Simulation summary

Crystal; System; Method; Remark; (0/2-) charge transition level below the CBM [eV]
amorphous InGaZnO4 containing an O_i defect; peroxide site, bond lengths at q = 0: O(1)–Ga 1.88 Å, O(1)–Zn 2.07 Å, O(2)–Zn 2.00 and 2.22 Å; DFT (r2SCAN); "a learned potential made the glass; not checked against measurements, and a related check on crystals missed; the RPA puts such levels lower in energy; one site in one model; includes a lasting rearrangement of the glass"; 0.85